{"formula": "an O vacancy holding one H in amorphous In-Sn oxide (In:Sn = 9:1)", "case": "Fermi level at the conduction band minimum, against ½O2 and ½H2", "xc": "HSE06 (relaxed in HSE06)", "remark": "a learned potential made the glass; not checked against measurements; some of its traps are shallow in r2SCAN, and may ionise in a larger cell; at some sites another trap is over 1 eV lower", "std. dev. of formation energy over sites, q = -1 [eV]": 1.1}